Simulation summary

Crystal; Symmetry; Case; Method; Remark; Maximum zone-center phonon frequency (no LO-TO splitting) [cm-1]
ClHIK; Pm; -; PET-OMat-S (machine-learned potential); without LO-TO splitting; 1980
AlAs2Ga4P3; R3m; -3% isotropic strain within the (10-10) plane; r2SCAN; without LO-TO splitting; 450